Q: What does HSE give for Ta replacing vanadium (Ta(V)) in strontium pyrovanadate in #12 (substituted fraction x = 1/6)?
A: The substitution energy is -0.86 eV.

Q: What does HSE give for a neutral Te-on-Hg antisite (Te(Hg)) (site 2 of 4) in Hg6SeTe5 in #3 (24 atoms/cell)?
A: The calculated widest gap near the Fermi level is 0.325 eV and the calculated gap between filled and empty levels is 0.000 eV.